Task: estimate the r2SCAN meta-GGA result for a complex of a substitutional Sn impurity at the Ga site and a substitutional Sc impurity at the Ga site in α-GaN (charge +1) (remark: such values missed their lab check).
Answer: initial-state N 1s core-level binding energy shift relative to the pristine crystal for an atom 1.2 Å from the defect center 0.46 eV, initial-state N 1s core-level binding energy shift relative to the pristine crystal for an atom 2.2 Å from the defect center 0.04 eV, N 1s binding-energy shift from the defect-free crystal in the initial-state approximation (average of 2 atoms 2.6 Å from the defect center) 0.80 eV, N 1s binding-energy shift from the defect-free crystal in the initial-state approximation (average of 2 atoms 3.2 Å from the defect center) -0.17 eV, initial-state N 1s core-level binding energy shift relative to the pristine crystal for an atom 3.5 Å from the defect center 0.78 eV and initial-state N 1s core-level binding energy shift relative to the pristine crystal for an atom 4.5 Å from the defect center 0.44 eV

Task: estimate the RPBE on rescaled r²SCAN geometries result for a free-standing 3.08 nm thick (111) film of Rh in Fm-3m (14 atomic layers, with 8 H atoms/nm² adsorbed in an ordered layer on the top face) (remark: not checked against measurements).
Answer: adsorption energy per H atom relative to ½ H₂ (negative = bound, no ZPE) -0.37 eV

Q: What does transition-state theory on RPBE with r²SCAN+rVV10's prefactor give for a single Bi adatom at a close-packed step of Au(100) (remark: the same calculation in r2SCAN+rVV10 missed its lab check on barriers)?
A: The hop frequency per pathway on the terrace at 25 °C is 0.49 s⁻¹, the hop frequency per pathway on the terrace at 100 °C is 160 s⁻¹, the hop frequency per pathway on the terrace at 250 °C is 120000 s⁻¹ and the hop frequency per pathway on the terrace at 400 °C is 4.6e+06 s⁻¹.

Task: estimate the DD-r²SCAN result for a complex of the Li interstitial and Pt on a lattice site in Si-I (net spin 0 μB at charge +1 and 1 μB at charge 0) (remark: the spin is unsure; from an extrapolated curve; such barriers missed their lab check, and real ones can be far lower).
Answer: classical electron capture barrier at charge +1 from the configuration coordinate diagram 1.11 eV

Q: What does LAK on r²SCAN geometries give for a Zn atom (bonded to 4 O; 2.57 Å from the defect) at an O vacancy holding two H (charge +2; as one H on metal and a hydroxyl; the missing O was bonded to 2 In and 2 Zn; nearest metals In at 2.1 Å, In at 2.2 Å, Zn at 2.6 Å, Zn at 3.1 Å and Zn at 3.2 Å) in amorphous 2:1:3 indium-gallium-zinc oxide (remark: such values missed their lab check; a learned potential made the glass)?
A: The ⁶⁷Zn NMR quadrupolar coupling parameter C_Q is -23.1 MHz.

Q: What does r²SCAN ΔSCF on r²SCAN+rVV10 geometries give for a surface Al atom (bonded to F and 3 N; 1.7 Å below the adsorbate-free surface's top heavy atom; one of 2 alike) beside intact adsorbed MoO2Cl2 on AlN(0001) with 75% F coverage relative to the top-layer Al sites (coverage 1.00 per nm²) (remark: its lab check passed, but had no case like this; the slab has an unscreened polarization field; the slab's own field lowers the top's lines by roughly 0.55 eV against the substrate's; a bond of the surface opens)?
A: The Al 2p3/2 core-level shift with respect to the substrate line is -0.53 eV and the Al 2p3/2 initial-state shift vs. the substrate line is -0.94 eV.

Task: estimate the r2SCAN meta-GGA result for C on Si's site next to interstitial Li in α-quartz SiO2 in P3221 (in its lowest form at each charge) (remark: not checked against measurements).
Answer: relaxation volume of the defect with charge -1, electron chemical potential at the VBM 24.0 Å3, ΔV_rel (q = -1, EF = EC) 9.1 Å3, sensitivity of the defect formation energy to biaxial tensile strain in the (001) plane, charge state -1, electron chemical potential at the VBM -186 meV/%, rate of change of the formation energy with uniaxial-stress tensile strain along [100], q = -1, Fermi energy at the valence band edge, lowest value over orientations -101 meV/% and strain coefficient of the formation energy (tension positive) for uniaxial loading along [100] with free lateral relaxation, most positive over orientations, charge -1, Fermi level at EV -40 meV/%

Q: What does rev-vdW-DF2 give for the band of the Ge-H stretch of GeH bonded to three Ge (2 modes per cell) beside the reacting site before the step H2S(g) → SH* + H* (at two bonded surface atoms (bare Ge and bare Ge)) on otherwise H-covered Ge(110) (1.4 nm² cell) (remark: not checked against measurements)?
A: The infrared intensity I⊥ (per cell, field perpendicular to the surface plane) is 31 km/mol.